DFT results

harmonic transition-state theory on rev-vdW-DF2 predicts that Nb(CH$_{3}$)$_{3}$Cl$_{2}$* → Nb(CH$_{3}$)$_{3}$Cl* + Cl* on the Si-terminated NbSi$_{2}$(10$\bar{1}$2) surface with 6.5 CH$_{3}$/nm² preadsorbed (periodic surface cell of 1.53 square nanometres) (remark: this method missed its lab check on clean surfaces' barriers; the barrier may be far too high, as the path may not begin at the reactant's lowest pose; the surface itself rearranges; the layer rearranges into a higher form than its reference, and a lower one may exist; may include a further rebuilding of the surface; no saddle was found on the path; may be too fast, as any rise to the separated fragments isn't counted) has a log10 of the reactive sticking probability at 300 °C, assuming no blocking by the layer of -19.5. ωB97M-V//r2SCAN+rVV10 predicts that the etch reaction GaF3(s) + 2 NMe3(g) → GaF3(NMe3)2(g) of bulk GaF3 (space group R-3c) (remark: only r2SCAN+rVV10 has a lab check's verdict) has an overall energy of reaction per atom etched of -0.32 eV. PBEsol ΔSCF on r2SCAN+rVV10 geometries gives an F atom (bonded to Cl; one of 2 alike) of intact adsorbed ClF3 on amorphous HfO$_{2}$ bearing 6.7 OH groups per square nanometer (adsorbed at an areal density of 0.84/nm²) (remark: not checked against measurements; one small patch, and a learned potential made the glass; at best metastable, as a reacted form is lower; less sure, as electrons probably drifted into a level that the hole pulls down) a F 1s chemical shift referenced to gas-phase ClF$_{3}$, mean of 2 F bonded to Cl of -4.92 eV. r2SCAN+rVV10 gives the etch step (*N)Si(OH)3 + H2O(g) → *NH + Si(OH)4(g) (H2O breaking the last Si-N back bond, with a neighbouring group of the surface as the proton's relay; once the site has reacted with 2 H2O; the site also has a dative bond to *NH2) on (10$\bar{1}$0) face of beta-Si$_{3}$N$_{4}$ carrying 4.5 NH$_{2}$ and 4.5 NH groups per square nanometer (lateral cell size: 1.32 nm²) a calculated energy gap E$_{g}$ of the thin slab with its surface states prior to the reaction of 4.07 eV. optB86b-vdW on r2SCAN geometries predicts that Y diffusing by the vacancy mechanism in scandium trialuminide (space group Pm$\bar{3}$m) (Y substituting for Al together with an Al vacancy as the initial state, whose lowest-energy solute-vacancy complex places Y on an Sc site) (remark: not checked against measurements; activation energies built on it missed their lab check) has a migration energy for three-dimensional diffusion of 1.54 eV and a highest transition-state energy among the impurity hops, referenced to the ground-state impurity–vacancy complex of 1.54 eV. PBEsol on rescaled r2SCAN geometries gives an extra H atom in amorphous Ta4N (mean over cells, most stable site half filled in equilibrium with ideal H2 gas) (remark: not checked against measurements; a learned potential made the glass) a log10 of the gas pressure in bar at 25 °C of -14.9, a log10 of the gas pressure in bar at 100 °C of -10.5 and a log10 of the gas pressure in bar at 400 °C of -2.7. r2SCAN+rVV10 predicts that the removal of one surface atom as WF6(g) on F-covered W(100) at a coverage of 15.0 F atoms/nm², starting from the clean surface (in-plane supercell area: 0.80 nm2) (remark: not checked against measurements; an upper bound; r2SCAN+rVV10's magnetism here may be an artefact) has a ΔE$_{removal}$ at the most favorable site found, with any ligands drawn from the surface of 5.79 eV. r2SCAN meta-GGA gives an O atom (bonded to 1 In and 3 Ga; to 1 In and 2 Ga without the defect; 3.58 Å from the defect) at an O vacancy holding one H (charge -1; as H on metal; the missing O was bonded to 1 In and 2 Ga; nearest metals In at 1.8 Å, Ga at 1.8 Å, Ga at 2.4 Å, Zn at 2.8 Å and In at 2.9 Å) in amorphous InGaZnO_x (In/Ga/Zn molar ratio 2/3/1) (remark: such values missed their lab check; a learned potential made the glass; metals trap two of the electrons, and in HSE06 such forms are almost never as stable as charge +1) a ¹⁷O QCC (C_Q) of -2.71 MHz and an asymmetry parameter η of the electric field gradient tensor of 0.28.